wurtzite Al0.75Sc0.25N with O on 6.25% of the anion sites and compensating vacancies on 2.08% of the cation sites, (0001) film at +3% biaxial strain, one quasi-random Al35Sc12N45O3 cell, single domain | r²SCAN+rVV10 | piezoelectric tensor component e33 at fixed internal coordinates -0.29 C/m2 | ion-relaxation contribution to e33 3.19 C/m2 | elastic stiffness coefficient C33, clamped-ion contribution 346 GPa
magnesium- and tin-codoped wurtzite GaN, with 8.33% and 8.33% of cation sites occupied, respectively, zero stress, one Ga40Mg4Sn4N48 special quasirandom structure (SQS), single-domain | r²SCAN+rVV10 | piezoelectric tensor component e33 at fixed internal coordinates -0.77 C/m2 | ion-relaxation contribution to e33 1.75 C/m2 | elastic stiffness coefficient C33, clamped-ion contribution 432 GPa
wurtzite AlN with O on 6.25% of the anion sites and compensating vacancies on 2.08% of the cation sites, (0001) film at +2% biaxial strain, Al47N45O3 cell, single domain | r²SCAN+rVV10 | piezoelectric tensor component e33 at fixed internal coordinates -0.32 C/m2 | ion-relaxation contribution to e33 2.20 C/m2 | elastic stiffness coefficient C33, clamped-ion contribution 421 GPa
polar orthorhombic (Pca21) Hf0.5Zr0.5O2 with Ba on 6.25% of the cation sites and Ta on 12.5% of the cation sites, stress-free, one quasi-random Hf13Zr13Ta4Ba2O64 cell, single domain, axis 1 the long one and 3 along the polarization as counted from fluorite | r²SCAN+rVV10 | piezoelectric tensor component e33 at fixed internal coordinates 0.62 C/m2 | ion-relaxation contribution to e33 -2.11 C/m2 | elastic stiffness coefficient C33, clamped-ion contribution 419 GPa